First-principles data

At the PBE+D3(BJ) level, a neutral selenium-on-sulfur antisite defect (Se(S)) (site 1 of 3) in triclinic ordered MoSe1.25S0.75 (P1) (relative to the pure elements, supercell of 24 atoms) (remark: doubtful: it relaxed to a cell whose proportions differ from the given one's by over 8%) shows a formation energy of 0.50 eV.
At the DFT-PBE level, a neutral Mn-on-B antisite in MnB2 (P6/mmm) (24-atom cell, Mn-rich) (remark: doubtful: it includes the strain energy of another functional's geometry) shows a formation energy of 3.53 eV.
At the MACE-MPA-0 (machine-learned potential) level, a neutral vacant carbon site (Va(C)) (next to 1 Si and 3 W) in trigonal WSiC2 (P3m1) (relative to the pure elements, supercell of 36 atoms) shows a formation energy of 0.57 eV.
According to PET-OMAD-S (machine-learned potential), a neutral zirconium-on-niobium antisite defect (Zr(Nb)) in hexagonal ZrNbN2 (P-6m2) (relative to the pure elements, supercell of 36 atoms) has a formation energy of -1.18 eV.
At the RPBE level, a neutral vacant cadmium site (Va(Cd)) in trigonal MgCdZnO3 (P3m1) (relative to the pure elements, supercell of 24 atoms) (remark: doubtful: it includes the strain energy of another functional's geometry) shows a formation energy of 2.78 eV.
According to DFT-PBEsol, a neutral Si-on-Ge antisite in Ge3Si3N8 (P-6) (28-atom cell, from the pure elements) has a formation energy of -2.38 eV.
According to DFT (LDA), a neutral mercury-on-germanium antisite defect (Hg(Ge)) in orthorhombic Hg2GeO4 (Fddd) (relative to the pure elements, supercell of 28 atoms) (remark: doubtful: it includes the strain energy of another functional's geometry) has a formation energy of 5.78 eV.
According to vdW-DF-C09, a neutral vacant aluminum site (Va(Al)) in cubic AlF3 (aluminum fluoride) (Pm-3m) (in the aluminum-rich limit, using a cell of 32 atoms) has a formation energy of 17.49 eV.
At the DFT-PBEsol level, a neutral tungsten-on-tantalum antisite defect (W(Ta)) in tetragonal TaWAl6 (P4/mmm) (relative to the pure elements, supercell of 32 atoms) (remark: doubtful: the cells may differ in a second way, such as a distortion that only some of them made, so their differences needn't come from the stated change) shows a formation energy of 0.79 eV.
According to DFT-r2SCAN, a neutral Sn vacancy in SnSi5 (P21/m) (24-atom cell, Sn-rich) has a formation energy of 3.64 eV.
According to PET-OMat-S (machine-learned potential), a neutral nitrogen interstitial (N(i)) in trigonal GaBNSb (P3m1) (relative to the pure elements, supercell of 36 atoms) has a formation energy of 0.46 eV.
At the PW91 level, a neutral vacant carbon site (Va(C)) (site 1 of 2) in 4H-silicon carbide (P6_3mc) (in the carbon-rich limit, using a cell of 32 atoms) (remark: doubtful: it includes the strain energy of another functional's geometry) shows a formation energy of 4.16 eV.